Calculated properties

## hexagonal CaNi4Cu (No. 187)
r2SCAN results
crystal density: 6.91 g cm⁻³
signed distance to the hull of all other phases (positive above): -2 meV/atom
atomisation energy per atom: 4.19 eV atom⁻¹
electronic density of states at the Fermi level N(EF): 0.67 per eV per atom

## rhombohedral Ta2O3I4 (No. 146)
r2SCAN results
crystal density: 5.09 g cm⁻³
signed distance to the hull of all other phases (positive above): 57 meV/atom
atomisation energy per atom: 4.96 eV atom⁻¹